Calculated properties

| compound | functional | remark | rate per path of hopping in the second easiest direction (25 °C) [s⁻¹] | rate per path of hopping in the second easiest direction (100 °C) [s⁻¹] | rate per path of hopping in the second easiest direction (250 °C) [s⁻¹] | rate per path of hopping in the second easiest direction (400 °C) [s⁻¹] |
|---|---|---|---|---|---|---|
| a single Ge adatom on bare AlN(10-10) | transition-state theory on r²SCAN+rVV10 | this method missed its lab check on barriers; assumes that the spin changes freely along the path | 2.5e-14 | 5.6e-09 | 0.0069 | 16 |